Computed values

Formula; Symmetry; System; Method; Remark; Result
MnTiVS₄; Cm, No. 8; (010) face, thickness t = 4.9 Å; PBEsol; -; "average distance from each atom to its closest neighbor 2.220 Å; extent of the slab's atomic coordinates along the surface normal 5.610 Å; shortest interatomic contact 2.170 Å"
TiAu₂Al; Fm-3m, No. 225; (110) face, thickness t = 9.0 Å; r2SCAN; -; "average distance from each atom to its closest neighbor 2.731 Å; extent of the slab's atomic coordinates along the surface normal 6.901 Å; shortest interatomic contact 2.701 Å"
Zr₃AuC; Cmcm, No. 63; (110) face, thickness t = 6.5 Å; r2SCAN; -; "average distance from each atom to its closest neighbor 2.310 Å; extent of the slab's atomic coordinates along the surface normal 5.390 Å; shortest interatomic contact 2.077 Å"
Sc₂O₂ClBr; Pmm2, No. 25; sheet, number of layers: 1; HSE06+D3; -; "average distance from each atom to its closest neighbor 2.246 Å; thickness excluding van der Waals radii 5.666 Å; a-axis lattice constant 3.503 Å; lattice parameter b 3.949 Å"
CoNi₂Cu; I4/mmm, No. 139; (100) face, thickness t = 5.2 Å; PBEsol; -; "average distance from each atom to its closest neighbor 2.428 Å; extent of the slab's atomic coordinates along the surface normal 3.546 Å; shortest interatomic contact 2.397 Å"
CrCoPt₂; I4/mmm, No. 139; (100) face, thickness t = 3.7 Å; r2SCAN; not the ground state; "average distance from each atom to its closest neighbor 2.614 Å; extent of the slab's atomic coordinates along the surface normal 2.460 Å; shortest interatomic contact 2.574 Å"
Sr₂CoOsO₆; I4/m, No. 87; (100) face, thickness t = 5.5 Å; r2SCAN; -; "average distance from each atom to its closest neighbor 1.974 Å; extent of the slab's atomic coordinates along the surface normal 4.891 Å; shortest interatomic contact 1.725 Å"
Ca3HfZr2N6; C2/m; (100) surface, 21.1 Å film; HSE06; -; "average distance from each atom to its closest neighbor 2.264 Å; extent of the slab's atomic coordinates along the surface normal 19.08 Å; shortest interatomic contact 2.089 Å"
BaCuGe₃; -; (100) film, about 9 Å thick, orientation given in the ordered crystal's axes, with silver in place of the outermost copper; PBEsol; -; "average distance from each atom to its closest neighbor 2.671 Å; thickness excluding van der Waals radii 6.848 Å; nearest-neighbor distance between a substituted site and the rest of the film 2.588 Å"
InSn2Te3; P-3m1; (11-20) surface, 4.4 Å film; r2SCAN; -; "average distance from each atom to its closest neighbor 2.931 Å; extent of the slab's atomic coordinates along the surface normal 2.517 Å; shortest interatomic contact 2.914 Å"
CaY₂Te₃; P-3m1, No. 164; (11-20) face, thickness t = 6.5 Å; r2SCAN; -; "average distance from each atom to its closest neighbor 3.008 Å; extent of the slab's atomic coordinates along the surface normal 4.593 Å; shortest interatomic contact 2.867 Å"
HfOsAs; P-62m, No. 189; (10-10) face, thickness t = 22.5 Å; PBEsol; doubtful: the cells may differ in a second way, such as a distortion that only some of them made, so their differences needn't come from the stated change; average distance from each atom to its closest neighbor 2.569 Å